Simulation summary

| crystal | symmetry | system | method | remark | result |
|---|---|---|---|---|---|
| a-HfO2 with an OH site density of 6.7 sites/nm² | - | ZrCl4 adsorbed, 1.19 nm² periodic slab model | HSE06-D3(BJ)//r²SCAN+rVV10 | not checked against measurements; includes a surface proton's move; one patch of a glass that a learned potential made | molecular adsorption energy (negative if bound) -2.93 eV |
| wurtzite gallium nitride | P6_3mc, #186 | point defect Mo_Ga, +3 charge state, 1 × 10²⁰ defects per cm³, excluding scattering by free carriers, isotropic average | HSE06 (partly with r²SCAN force constants) + T-matrix and Boltzmann transport | the same calculation in r2SCAN missed its lab check on dopants that give free carriers; the defect's scattering is probably a little low; from a small supercell, whose images affect the defect strongly | lattice thermal conductivity at 300 K (free paths limited by boundaries to 20 nm) 14.8 W/(m K); lattice thermal conductivity at 300 K (free paths limited by boundaries to 100 nm) 30.6 W/(m K); lattice thermal conductivity at 300 K (free paths limited by boundaries to 1000 nm) 62.6 W/(m K) |
| ruthenium | P6_3/mmc, #194 | Cd substituting for Ru at the I1 intrinsic stacking fault on (0001) | r2SCAN | this method missed its lab check; the reference site may not be converged | change in the fault energy per 1% of sites (estimated for a dilute random solution) -22.7 mJ/m² |
| hydrogen-terminated silicon (100)-(2×1) with one hydrogen atom at each end of every dimer | - | band of the antisymmetric deformation of CH3 bonded to Al (4 modes per cell) at the reacting site after the step Si-H* + AlMe3 → Si-AlMe2* + CH4, slab model with a cell area of 1.2 nm² | PBEsol | not checked against measurements; the product may have lower forms | infrared intensity (per cell, field normal to the surface) 5.3 km/mol |
| copper | Fm-3m, #225 | Ag impurity on the (111) surface, Ag substituting for an edge Cu atom of the close-packed B-type step (triangular microfacet) on unreconstructed vicinal (332), terrace width 11.7 Å, one Ag per 7.6 Å of step | PBEsol | converged only to about 0.04 eV | change in the work function from the clean surface's -0.02 eV |
| gas-phase dissociative ionization e⁻ + MgH(NEtMe) → Mg(NEtMe)⁺ (rearranged) + H + 2 e⁻ | - | - | B2GP-PLYP-D3(BJ)//ωB97X-D3(BJ) | not checked against measurements | thermochemical threshold energy at 0 K 9.53 eV |
| zinc blende Ge0.5Si0.5 | F-43m, #216 | point defect Ta_Ge, ordered structure, charge state -1, 2 unpaired electrons, free-carrier scattering neglected, defect concentration 1 × 10²⁰ cm⁻³ | HSE06 (partly with r²SCAN force constants) + T-matrix and Boltzmann transport | the same calculation in r2SCAN missed its lab check on dopants that give free carriers; leaves out scattering by the defect's spin or reorientation; from a small supercell, whose images affect the defect strongly; the real, disordered material conducts heat much less well | reduction of the lattice thermal conductivity at 300 K 70 %; added thermal resistivity at 300 K 18 m K/kW |
| 5-atom Ni cluster on the bare AlN(10-10) surface | - | energetically best mounded or standing shape | r²SCAN+rVV10 | the program warned about an electronic state | shortest Ni-Ni distance within the cluster 2.24 Å; shortest distance to a surface N atom 2.00 Å; net Bader charge on the cluster -0.43 e; net Hirshfeld spin moment on the cluster 0.0 μB; adhesion energy against the free cluster frozen in this shape (positive if bound) 7.83 eV |
| the gas-phase oxygen transfer Ir(EtCp) + N2O → IrO(EtCp) + N2 | - | - | ωB97M-V//ωB97X-D3(BJ) | this method missed its lab check on transition metals' reaction enthalpies; strong spin-orbit coupling is left out | reaction enthalpy at 298 K -480.2 kJ/mol; Gibbs energy of reaction at 100 °C and 1 bar -471.1 kJ/mol; Gibbs energy of reaction at 200 °C and 1 bar -468.6 kJ/mol; Gibbs energy of reaction at 300 °C and 1 bar -466.0 kJ/mol; Gibbs energy of reaction at 400 °C and 1 bar -463.4 kJ/mol |
| titanium carbide | Fm-3m, #225 | glide on (110) with slip vector 1/2[1-10], biaxially compressed by 2% in the plane | r2SCAN | not checked against measurements | unstable stacking fault energy (relaxed only along the normal) 2614 mJ/m²; fraction of the slip at the energy's maximum (relaxed only along the normal) 0.5; greatest restoring stress (relaxed only along the normal) 29.35 GPa |
| a-InGaZnO4 (cooling rate 3 K/ps) | - | O atom (bonded to 2 Ga and 1 Zn at 1.82 to 1.99 Å), quenched sample no. 7, free of defects | LAK on r²SCAN geometries | such values missed their lab check; a learned potential made the glass | quadrupole coupling C_Q of ¹⁷O 4.44 MHz |
| α-cristobalite SiO2(101) with 4.9 single silanols per nm² | - | band of the torsion of OH bonded to Si (mixed with the bend of OH bonded to Hf; one mode per cell) at the reacting site after the step Hf-O-H* + SiH3(NiPr2) → Hf-O-SiH3* + HNiPr2 (earlier: HfCl4 binds at O-H and loses Cl as HCl, then H2O replaces the grafted group's Cl with OH, releasing HCl (three times)), 1.6 nm² cell | PBEsol | such values missed their lab check in r2SCAN+rVV10; the product may have lower forms | harmonic wavenumber 854 cm-1 |